Computed values

SiO2 on (111)-oriented Si, Si dangling bond (backed by three Si, a centre of the Pb family) near the interface, 0.8 Å from interface 2 on the Si side | TASK (remark: one site in one model; the same calculation in HSE06 failed its lab check) | transition level above valence band of Si (0/-1): 0.65 eV